HISS + one-dimensional multiphonon theory with HSE06 coupling gives Ti on Hf's site next to interstitial N in monoclinic HfO2 in P21/c (net spin 1 μB at charge -2 and 0 μB at charge -3, in a metastable form at charge -2) (remark: one charge is never the lowest (negative U); the same atoms are lower as another defect; the host also self-traps holes; from an extrapolated curve; other routes probably dominate; such values missed their lab check badly, and real capture can be far faster) a σ_p(T = 300 K) for direct multiphonon capture of a hole at a defect of charge -3 of 2e-18 cm². DD-r2SCAN + one-dimensional multiphonon theory with HSE06 coupling predicts that Nb on Cd's site in zinc-blende CdTe in F-43m (net spin 1 μB at charge +2 and 2 μB at charge +1) (remark: other routes probably dominate; depends on where the coupling is taken; such values missed their lab check badly, and real capture can be far faster) has a σ_p(T = 300 K) for direct multiphonon capture of a hole at a defect of charge +1 of 3.5e-22 cm². HISS + one-dimensional multiphonon theory with HSE06 coupling predicts that the (O_i + v_Si) complex in 4H-SiC (on the hexagonal site of Si, net spin 1 μB at charge +1 and 0 μB at charge 0) (remark: the same atoms are lower as another defect; the spin is unsure; may be a broken-symmetry spin state; the carrier changes its orbital on the way; from an extrapolated curve; other routes probably dominate; such values missed their lab check badly, and real capture can be far faster) has a direct multiphonon electron capture cross-section at 300 K, charge state +1 of 4.2e-17 cm². HSE06 + one-dimensional multiphonon theory predicts that B on Al's site next to interstitial H in wurtzite AlN in P63mc (net spin 1 μB at charge 0 and 0 μB at charge -1, in a metastable form at charge 0) (remark: one charge is never the lowest (negative U); from an extrapolated curve; other routes probably dominate; such values missed their lab check badly, and real capture can be far faster) has a σ_p(T = 300 K) for direct multiphonon capture of a hole at a defect of charge -1 of 1.8e-16 cm², a σ_p(T = 150 K) for direct multiphonon capture of a hole at a defect of charge -1 of 2.3e-16 cm², a σ_p(T = 450 K) for direct multiphonon capture of a hole at a defect of charge -1 of 2.3e-16 cm², a C_p (300 K, direct multiphonon capture, defect charge q = -1 before capture) of 1.7e-09 cm³/s and an E_a(σ_p) near 300 K, q = -1 before capture of 0.01 eV. r2SCAN + one-dimensional multiphonon theory with HSE06 coupling gives Sc_Mg in MgO (net spin 0 μB at charge +1 and 1 μB at charge 0) (remark: from an extrapolated curve; other routes probably dominate; such values missed their lab check badly, and real capture can be far faster) a direct multiphonon electron capture cross-section at 300 K, charge state +1 of 2.3e-19 cm². DD-r2SCAN + one-dimensional multiphonon theory with HSE06 coupling gives Bi_Y in cubic Y2O3 (on the Y site with 6 O neighbours at a mean 2.28 Å, net spin 1 μB at charge +1 and 0 μB at charge 0) (remark: one charge is never the lowest (negative U); the host also self-traps holes; such values missed their lab check badly, and real capture can be far faster) a σ_p(T = 300 K) for direct multiphonon capture of a hole at a defect of charge 0 of 1.1e-19 cm². DD-r2SCAN + one-dimensional multiphonon theory with HSE06 coupling gives N_O in corundum (Al2O3) (net spin 0 μB at charge +1 and 1 μB at charge 0) (remark: the spin is unsure; a lower electronic state was found; one vibration describes it poorly; from an extrapolated curve; other routes probably dominate; such values missed their lab check badly, and real capture can be far faster) a direct multiphonon electron capture cross-section at 300 K, charge state +1 of 9.3e-17 cm². HSE06 + one-dimensional multiphonon theory predicts that Tc_Sn in rutile SnO2 (net spin 1 μB at charge +2 and 2 μB at charge +1) (remark: such values missed their lab check badly, and real capture can be far faster) has a σ_p(T = 300 K) for direct multiphonon capture of a hole at a defect of charge +1 of 1.2e-18 cm², a σ_p(T = 150 K) for direct multiphonon capture of a hole at a defect of charge +1 of 1.3e-19 cm², a σ_p(T = 450 K) for direct multiphonon capture of a hole at a defect of charge +1 of 2.9e-18 cm², a C_p (300 K, direct multiphonon capture, defect charge q = +1 before capture) of 1.1e-11 cm³/s and an E_a(σ_p) near 300 K, q = +1 before capture of 0.07 eV. DD-r2SCAN + one-dimensional multiphonon theory with HSE06 coupling predicts that Ge on Si's site next to interstitial Si in diamond cubic Si in Fd-3m (net spin 1 μB at charge +1 and 0 μB at charge 0, in a metastable form at charge 0) (remark: one charge is never the lowest (negative U); it has rearranged away from the named sites; one vibration describes it poorly; from an extrapolated curve; other routes probably dominate; such values missed their lab check badly, and real capture can be far faster) has a direct multiphonon electron capture cross-section at 300 K, charge state +1 of 1.3e-15 cm². HSE06 + one-dimensional multiphonon theory gives As_Ga in CuAu-I ordered In0.5Ga0.5As in P-4m2, no. 115 (net spin 0 μB at charge +2 and 1 μB at charge +1) (remark: such values missed their lab check badly, and real capture can be far faster) a direct multiphonon electron capture cross-section at 300 K, charge state +2 of 9.1e-14 cm², a direct multiphonon electron capture cross-section at 150 K, charge state +2 of 7.1e-14 cm², a direct multiphonon electron capture cross-section at 450 K, charge state +2 of 9.1e-14 cm², an electron trapping coefficient at 300 K via direct multiphonon emission, trap charge state +2 prior to capture of 5.5e-06 cm³/s, an E_σ for electron capture near 300 K, initial charge state q = +2 of 0.00 eV and a σ_p(T = 300 K) for direct multiphonon capture of a hole at a defect of charge +1 of 3.8e-18 cm². r2SCAN + one-dimensional multiphonon theory with HSE06 coupling predicts that the (v_As + N_As) complex in GaAs (net spin 1 μB at charge 0 and 0 μB at charge -1, in a metastable form at charge 0) (remark: one charge is never the lowest (negative U); one vibration describes it poorly; from an extrapolated curve; near or past the s-wave limit, so it only shows fast capture; such values missed their lab check badly, and real capture can be far faster) has a σ_p(T = 300 K) for direct multiphonon capture of a hole at a defect of charge -1 of 1.9e-13 cm². HSE06 + one-dimensional multiphonon theory predicts that the (H_i + H_i) complex in β-Si3N4 in P63/m, no. 176 (net spin 1 μB at charge -1 and 0 μB at charge -2, in a metastable form at charge -2) (remark: one charge is never the lowest (negative U); the pair isn't bound at some charges; such values missed their lab check badly, and real capture can be far faster) has a direct multiphonon electron capture cross-section at 300 K, charge state -1 of 8.1e-22 cm², a direct multiphonon electron capture cross-section at 150 K, charge state -1 of 1.2e-24 cm², a direct multiphonon electron capture cross-section at 450 K, charge state -1 of 2.4e-20 cm², an electron trapping coefficient at 300 K via direct multiphonon emission, trap charge state -1 prior to capture of 1.1e-14 cm³/s and an E_σ for electron capture near 300 K, initial charge state q = -1 of 0.24 eV. HSE06 + one-dimensional multiphonon theory predicts that N_O in hafnon (HfSiO4) (net spin 2 μB at charge +3 and 1 μB at charge +2, in a metastable form at charge +2) (remark: one charge is never the lowest (negative U); the same atoms are lower as another defect; the spin is unsure; the repulsion is overstated; such values missed their lab check badly, and real capture can be far faster) has a σ_p(T = 300 K) for direct multiphonon capture of a hole at a defect of charge +2 of 2.6e-21 cm², a σ_p(T = 150 K) for direct multiphonon capture of a hole at a defect of charge +2 of 2.8e-23 cm², a σ_p(T = 450 K) for direct multiphonon capture of a hole at a defect of charge +2 of 2.1e-20 cm², a C_p (300 K, direct multiphonon capture, defect charge q = +2 before capture) of 1.6e-14 cm³/s and an E_a(σ_p) near 300 K, q = +2 before capture of 0.14 eV. r2SCAN + one-dimensional multiphonon theory with HSE06 coupling predicts that v_O in alpha-quartz GeO2 (net spin 1 μB at charge +1 and 0 μB at charge 0, in a metastable form at charge +1) (remark: one charge is never the lowest (negative U); other routes probably dominate; such values missed their lab check badly, and real capture can be far faster) has a direct multiphonon electron capture cross-section at 300 K, charge state +1 of 1.1e-19 cm². HSE06 + one-dimensional multiphonon theory gives the (Sn_Ga + N_O) complex in InGaZnO4 in P2/m, no. 10 (with its cations ordered, on the O site with 2 Ga + 2 Zn neighbours at a mean 2.03 Å, net spin 1 μB at charge +3 and 0 μB at charge +2) (remark: one charge is never the lowest (negative U); the pair isn't bound at some charges; the repulsion is overstated; such values missed their lab check badly, and real capture can be far faster) a σ_p(T = 300 K) for direct multiphonon capture of a hole at a defect of charge +2 of 2.1e-22 cm², a σ_p(T = 450 K) for direct multiphonon capture of a hole at a defect of charge +2 of 3.1e-21 cm², a C_p (300 K, direct multiphonon capture, defect charge q = +2 before capture) of 1.7e-15 cm³/s and an E_a(σ_p) near 300 K, q = +2 before capture of 0.19 eV. HSE06 + one-dimensional multiphonon theory gives Mg_Ti in anatase TiO2 (net spin 1 μB at charge -1 and 0 μB at charge -2) (remark: one charge is never the lowest (negative U); the host also self-traps holes; from an extrapolated curve; near or past the s-wave limit, so it only shows fast capture; such values missed their lab check badly, and real capture can be far faster) a σ_p(T = 300 K) for direct multiphonon capture of a hole at a defect of charge -2 of 5.3e-14 cm², a σ_p(T = 150 K) for direct multiphonon capture of a hole at a defect of charge -2 of 1.1e-13 cm², a σ_p(T = 450 K) for direct multiphonon capture of a hole at a defect of charge -2 of 3.6e-14 cm², a C_p (300 K, direct multiphonon capture, defect charge q = -2 before capture) of 5.1e-07 cm³/s and an E_a(σ_p) near 300 K, q = -2 before capture of -0.03 eV.